DFT results

The (Li_Al + Y_Al) complex in wurtzite AlN (charge -2, atom: Li with 4 N at 1.99 to 2.12 Å, part of the defect) was studied in r²SCAN ΔSCF (remark: such values missed their lab check, which had only other elements), where its Li 1s XPS chemical shift vs. Li on the Al site (q = -2) equals 0.08 eV, its initial-state contribution to the Li 1s core-level shift relative to substitutional Li on the Al site in charge state -2 equals 0.14 eV and its final-state contribution to the Li 1s core-level shift relative to Li on the Al site in charge state -2 equals -0.06 eV.

Within PBEsol ΔSCF on r²SCAN geometries, the (Cu_Zn + Li_i) complex in wurtzite ZnO (charge 0, atom: Li with 4 O at 1.86 to 2.17 Å, 1 Cu at 2.20 Å and 3 Zn at 2.44 to 2.61 Å, part of the defect) (remark: such values missed their lab check, which had only other elements) is found to have a Li 1s XPS chemical shift vs. Li on the Zn site (q = -1) of 0.82 eV.